First-principles data

We ran SCAN on OsO2 (P42/mnm) and found that its a is 4.468 angstrom and its lattice parameter c is 3.186 angstrom. Experiment gives it a = 4.51, c = 3.19 Å (tetragonal).
We ran GGA-PBEsol on Pb3Bi(PO4)3 (Cc) and found that its volume per atom is 14.8 Å³/atom.